Computed values

r²SCAN+rVV10 predicts that Pm-3m CoAl(110) on P4/mmm FePd(001) has a work of separation of 4.44 J/m², a shortest distance across of 2.26 Å and a contact potential of 0.58 eV. r²SCAN+rVV10 with HSE06 band edges gives cubic La$_2$Hf$_2$O$_7$(110) covered by cubic GaN(110) a valence offset (film less substrate) of 0.84 eV and a conduction offset (film less substrate) of -2.06 eV. a dielectric-dependent hybrid+SOC gives the KTaO$_3$/SrHfO$_3$ heterojunction on a (001) KTaO$_3$ substrate a hole barrier from the first layer into the second of 0.172 eV, a theoretical first layer's gap of 3.775 eV and a theoretical second layer's gap of 6.313 eV. r²SCAN+rVV10 gives Al3Sc(111) on LiNbO3(11−20) (lithium niobate structure) (remark: this method failed its lab check) a work of separation of 1.51 J/m², a work of adhesion (at most twice the metal's surface energy) of 1.51 J/m² and a contact angle of 90 degrees. r²SCAN gives the a-Dy$_{0.6}$Ba$_{0.4}$O$_{1.3}$/4H-SiC heterojunction (remark: a learned potential made the glass) an insulator density of 6.763 g/cm³ and an insulator's optical permittivity of 3.646. r²SCAN predicts that largely disordered Lu3Ag on amorphous ZrO2 with 7 O/nm² between them (remark: a learned potential made the glass) has a work function of the parted electrode of 3.644 eV. r²SCAN+rVV10 with HSE06 band edges predicts that tetragonal BaTe$_3$(001) covered by orthorhombic Sr$_3$Sn$_2$O$_7$(100) has a valence offset (film less substrate) of -0.81 eV and a conduction offset (film less substrate) of 1.94 eV. r²SCAN with HSE06 band edges predicts that a-Al$_2$O$_3$ covered by crystalline Hf$_3$TiC$_4$ (remark: a learned potential made the glass; doubtful) has a hole barrier of 3.577 eV. r²SCAN with HSE06 band edges gives F-terminated diamond(110) covered by TiB (remark: this method failed its lab check) an electron barrier of 1.47 eV and a hole barrier of 3.82 eV. r²SCAN+rVV10 predicts that a vertical Mo$_{0.75}$W$_{0.25}$Se$_2$/SnS heterostructure of monolayers has a binding energy of 19.45 meV/Å², a spacing of 3.376 Å and an interface dipole of 0.034 eV. r²SCAN+rVV10 gives tetragonal TaO$_2$(100) deposited on A15 Nb$_3$Au(111) a work of separation of 2.38 J/m², a shortest distance across of 2.00 Å and a contact potential of 0.75 eV. r²SCAN+rVV10 gives Fm-3m ThN(110) on Pn-3m Cu2O(110) a shortest distance across of 1.96 Å. r²SCAN+rVV10 with HSE06 band edges predicts that P21/c XeF3(010) on F-43m CdSe(100) has a valence offset (film less substrate) of -2.76 eV and a conduction offset (film less substrate) of 0.08 eV. r²SCAN+rVV10 gives Fe(110) on Al2O3(01−12) (corundum structure) a spacing of 2.04 Å. HSE06 gives substitutional Pt on the Ti site at the TiC(111)/4H-SiC(0001) interface (3.05×10¹⁴ atoms/cm²) (remark: a lone dopant may differ; an idealized interface; the same calculation in r2SCAN failed its lab check on Si and Ge) an energy relative to the main interface site (in place of Ti, in the first atomic layer of TiC) of 0.00 eV and an energy relative to the main interface site (in place of Ti, in the interior of TiC) of 2.08 eV. r²SCAN predicts that 6H-SiC(0001) covered by ScIr has an interface energy of 1.82 J/m². r²SCAN+rVV10 predicts that orthorhombic YGe$_3$(010) deposited on rock-salt LiH(100) (remark: this method failed a lab check: work of separation) has a work of separation of 0.64 J/m². r²SCAN with HSE06 band edges gives V3Ge on 3C-SiC(001) (remark: this method failed its lab check) an electron barrier of 0.32 eV and a hole barrier of 1.91 eV. r²SCAN predicts that α-Ga$_2$O$_3$(0001) covered by TaV$_2$ has an interface energy of -2.38 J/m². r²SCAN gives Sr3Ru on amorphous ZrO2 (remark: a learned potential made the glass) a work function of the parted electrode of 2.611 eV. r²SCAN+rVV10 with HSE06 band edges gives cation-ordered rock-salt Li$_3$NbO$_4$(110) covered by zinc-blende ZnTe(110) a valence offset (film less substrate) of 2.98 eV and a conduction offset (film less substrate) of -0.46 eV. r²SCAN+rVV10 with HSE06 band edges predicts that the rhombohedral PdCoO$_2$(01$\bar{1}$2)/tetragonal BaTiO$_3$(110) interface (remark: this method failed a lab check: a barrier's change between two metals on one substrate) has an electron barrier of 0.20 eV and a hole barrier of 3.08 eV. r²SCAN gives Ti3La on amorphous HfO2 (remark: a learned potential made the glass; this method failed a lab check: effective work function on HfO₂) an effective work function of 3.339 eV. r²SCAN with HSE06 band edges gives largely disordered Y3Ir on amorphous Al2O3 with 2 O/nm² between them (remark: a learned potential made the glass; doubtful) a hole barrier of 5.288 eV.